First-principles data

With HSE06+SOC, we obtain for holes in the valence band of BaNb₂O₁₁V₂ in #166 a largest ratio of power factor to scattering time at 300 K of 9.5 ×10¹⁰ W/(m K² s), a largest ratio of power factor to scattering time at 600 K of 24 ×10¹⁰ W/(m K² s) and a largest ratio of power factor to scattering time at 900 K of 34 ×10¹⁰ W/(m K² s).

Calculations on holes in the valence band of rock-salt HRb with r²SCAN+SOC yield a largest ratio of power factor to scattering time at 300 K of 21 ×10¹⁰ W/(m K² s), a largest ratio of power factor to scattering time at 600 K of 56 ×10¹⁰ W/(m K² s) and a largest ratio of power factor to scattering time at 900 K of 80 ×10¹⁰ W/(m K² s).

With r²SCAN+SOC, we obtain for holes in the valence band of cubic double perovskite Ba₂O₆UZn a largest ratio of power factor to scattering time at 300 K of 21 ×10¹⁰ W/(m K² s), a largest ratio of power factor to scattering time at 600 K of 45 ×10¹⁰ W/(m K² s) and a largest ratio of power factor to scattering time at 900 K of 54 ×10¹⁰ W/(m K² s).

Calculations on holes in CsCuO in Cmcm with HSE06+SOC yield a largest ratio of power factor to scattering time at 300 K of 17 ×10¹⁰ W/(m K² s), a largest ratio of power factor to scattering time at 600 K of 42 ×10¹⁰ W/(m K² s) and a largest ratio of power factor to scattering time at 900 K of 60 ×10¹⁰ W/(m K² s).

Calculations on holes in the valence band of luzonite-type In₀.₂₅Ga₀.₇₅P with r²SCAN+SOC yield a largest ratio of power factor to scattering time at 300 K of 15 ×10¹⁰ W/(m K² s), a largest ratio of power factor to scattering time at 600 K of 44 ×10¹⁰ W/(m K² s) and a largest ratio of power factor to scattering time at 900 K of 79 ×10¹⁰ W/(m K² s).

Calculations on electrons in Ba2Ag2ZnO2Se2 in Cmce with HSE06+SOC yield a largest ratio of power factor to scattering time at 300 K of 2.0 ×10¹⁰ W/(m K² s), a largest ratio of power factor to scattering time at 600 K of 5.5 ×10¹⁰ W/(m K² s) and a largest ratio of power factor to scattering time at 900 K of 9.6 ×10¹⁰ W/(m K² s).

With HSE06+SOC, we obtain for holes in the valence band of Br₂MoO₂ in #9 a largest ratio of power factor to scattering time at 300 K of 12 ×10¹⁰ W/(m K² s), a largest ratio of power factor to scattering time at 600 K of 29 ×10¹⁰ W/(m K² s) and a largest ratio of power factor to scattering time at 900 K of 38 ×10¹⁰ W/(m K² s).

Calculations on electrons in Cu2CdSnSeS3 in Cm with r²SCAN+SOC (remark: The undoped crystal's own electrons and holes change the coefficient by 10 μV/K or more up to 10¹⁸ per cm³ at 600 K and up to 10¹⁹ at 900 K, and the second set's often at heavier doping and lower temperature too. Those values hang on the gap, and on giving electrons and holes the same relaxation time. r2SCAN usually makes a gap too narrow. HSE06 gives these bands a gap of 0.97 eV) yield a largest ratio of power factor to scattering time at 600 K with a thermopower of at least 100 μV/K in magnitude of 2.8 ×10¹⁰ W/(m K² s) and a largest ratio of power factor to scattering time at 900 K with a thermopower of at least 100 μV/K in magnitude of 6.6 ×10¹⁰ W/(m K² s).

With r²SCAN+SOC, we obtain for CB electrons in BaGeO₅Ti in #15 a largest ratio of power factor to scattering time at 300 K of 11 ×10¹⁰ W/(m K² s), a largest ratio of power factor to scattering time at 600 K of 22 ×10¹⁰ W/(m K² s) and a largest ratio of power factor to scattering time at 900 K of 31 ×10¹⁰ W/(m K² s).

Calculations on CB electrons in GeIn₄S₄ in #205 with r²SCAN+SOC yield a largest ratio of power factor to scattering time at 300 K of 1.6 ×10¹⁰ W/(m K² s), a largest ratio of power factor to scattering time at 600 K of 4.4 ×10¹⁰ W/(m K² s) and a largest ratio of power factor to scattering time at 900 K of 7.6 ×10¹⁰ W/(m K² s).

Calculations on holes in the valence band of Ag₂Cl₄Pd in #64 with HSE06+SOC yield a largest ratio of power factor to scattering time at 300 K of 15 ×10¹⁰ W/(m K² s), a largest ratio of power factor to scattering time at 600 K of 38 ×10¹⁰ W/(m K² s) and a largest ratio of power factor to scattering time at 900 K of 51 ×10¹⁰ W/(m K² s).

With HSE06+SOC, we obtain for holes in the valence band of AgAsF₆ in #148 (remark: The holes are so heavy that they may hop rather than move in bands, which the calculation assumes) a largest ratio of power factor to scattering time at 300 K of 6.2 ×10¹⁰ W/(m K² s), a largest ratio of power factor to scattering time at 600 K of 3.8 ×10¹⁰ W/(m K² s) and a largest ratio of power factor to scattering time at 900 K of 2.7 ×10¹⁰ W/(m K² s).

With HSE06, we obtain for CB electrons in CsS₂Tb in #166 a largest ratio of power factor to scattering time at 300 K of 11 ×10¹⁰ W/(m K² s), a largest ratio of power factor to scattering time at 600 K of 30 ×10¹⁰ W/(m K² s) and a largest ratio of power factor to scattering time at 900 K of 55 ×10¹⁰ W/(m K² s).

With HSE06, we obtain for holes in the valence band of O₆Pb₂SbTm in #148 a largest ratio of power factor to scattering time at 300 K of 17 ×10¹⁰ W/(m K² s), a largest ratio of power factor to scattering time at 600 K of 40 ×10¹⁰ W/(m K² s) and a largest ratio of power factor to scattering time at 900 K of 57 ×10¹⁰ W/(m K² s).

Calculations on electrons in Rb3Sc(OH)6 in R-3c with r²SCAN+SOC yield a largest ratio of power factor to scattering time at 300 K of 3.0 ×10¹⁰ W/(m K² s), a largest ratio of power factor to scattering time at 600 K of 8.2 ×10¹⁰ W/(m K² s) and a largest ratio of power factor to scattering time at 900 K of 15 ×10¹⁰ W/(m K² s).

With HSE06+SOC, we obtain for CB electrons in gamma-F₂Sn in #92 a largest ratio of power factor to scattering time at 300 K with a thermopower of at least 100 μV/K in magnitude of 9.1 ×10¹⁰ W/(m K² s).